| compound | space group | theory | result |
|---|---|---|---|
| (103)-oriented Pd₂SrSi₂ surface | I4/mmm, no. 139 | r2SCAN | E_vac − E_F 3.48 eV |
| Mg in Cu | - | r2SCAN | concentration coefficient of the stacking fault energy (SFE) -2.52 mJ/m² per at.%; solute-free stacking fault energy 51.1 mJ/m²; solute-induced volume change ΔV per solute atom 5.38 Å3 |